Computed values

formula  space group  functional  E_form [eV/atom]
KCo4O8  P2_1/c, No. 14  r2SCAN  -1.17
TmScTeS2  C2/m, No. 12  r2SCAN  -2.03
La2NiFeO6  P21/c  r²SCAN+U  -2.65
Cs2AuSn  P-4m2  r2SCAN  -0.36